Computed values

formula & symmetry & functional & result \\
\hline
CoP2 & P21/c & rev-vdW-DF2 & shortest Co-Co interatomic distance 2.657 Å; nearest Co–P separation 2.197 Å; shortest P-P interatomic distance 2.235 Å \\
hexagonal cobalt silicide Co$_3$Si & P6$_3$/mmc, no. 194 & rev-vdW-DF2 & shortest Co-Co interatomic distance 2.426 Å; nearest Co–Si separation 2.428 Å \\